Simulation summary

A (110) film of Ba3Ag5 (about 9 Å thick) was studied in DFT-r2SCAN, where its work function equals 2.58 eV.
Within DFT-HSE06, the (311) surface of Cu3Sn (space group No. 221) (10.3-Å-thick slab) is found to have a work function of 4.40 eV.
A sheet of PdV2S2Se4 (space group C2/m) (2 layers) was studied in DFT (LDA), where its work function equals 5.68 eV.
The (110) surface of ordered Mg0.8Zn0.2Rh (space group No. 123) (4.3-Å-thick slab) was studied in r2SCAN+SOC, where its work function equals 4.01 eV.
The (110) surface of ScTi2Co3 (space group No. 123) (8.4-Å-thick slab) was studied in DFT-r2SCAN (remark: doubtful), where its work function equals 4.12 eV.
The (110) surface of LaPd2Sn2 (space group No. 12) (13.0-Å-thick slab) was studied in DFT-r2SCAN, where its work function equals 4.52 eV.
The (100) surface of SrAg2SbAs (space group No. 129) (6.9-Å-thick slab) was studied in DFT-HSE06, where its work function equals 4.36 eV.
The (11-20) surface of Au2SnSb (space group No. 160) (8.3-Å-thick slab) was studied in HISS+SOC, where its work function equals 4.46 eV.
Within AM05, a (10-10)-oriented slab of Mg3RhCu2In3 (roughly 13 angstroms thick, using the ordered phase's crystallographic axes, outermost indium atoms replaced by gallium) is found to have a work function of 3.56 eV.
The (010) surface of Ti3MoCo2Si3 (space group Amm2) (21.5 Å film) was studied in DFT-r2SCAN, where its work function equals 4.08 eV.
The (100) surface of ordered Mn2Ga0.5Al2.5 (space group No. 12) (17.7-Å-thick slab) was studied in DFT-PBEsol, where its work function equals 4.56 eV.
Within DFT-PBEsol, the (0001) surface of Mg2Sc3Pd4 (space group No. 164) (8.7-Å-thick slab) is found to have a work function of 2.81 eV.